Computed values

At the DFT-r2SCAN level, MgHf15Ge16 [Cm, No. 8] shows a bulk modulus of 131 GPa.

According to r2SCAN+rVV10, dysprosium chromite [Pnma, No. 62] has a bulk modulus of 218 GPa.

At the DFT-r2SCAN level, Sr5InAl5 [P-6m2, No. 187] shows a bulk modulus of 36 GPa.

At the r2SCAN+rVV10 level, CrB-type vanadium monoboride shows a bulk modulus of 292 GPa.